Computed values

compound	space group	system	theory	remark	result
quartz (SiO2)	P3221	Sn substituting for Si next to a H interstitial, lowest formation energy configuration for each q	r²SCAN	not checked against measurements	relaxation volume (charge 0) 30.1 Å³
hydroxylated m-HfO2(001) (7.6 μ-OH per nm²)	-	band of the O-H stretch of hydrogen-bonded OH bonded to two Hf (4 modes per cell), cell area 1.1 nm²	r2SCAN+rVV10	such values missed their lab check in r2SCAN+rVV10; rough for a hydrogen-bonded group	anharmonic wavenumber (Morse estimate) 3209 cm-1